| formula | space group | case | theory | remark | E_form [eV] |
|---|---|---|---|---|---|
| ordered W0.25Mo0.75S0.5Se1.5 | #6 | neutral Se_S (next to 2 Mo and 1 W), 24-atom simulation cell, with respect to the elemental phases | HSE06 | doubtful: it includes the strain energy of another functional's geometry | 0.3 |
| ZrCl | - | neutral Vac_Zr in a sheet, supercell of 36 atoms, under zirconium-rich conditions | HSE06 | doubtful: it includes the strain energy of another functional's geometry | 2.7 |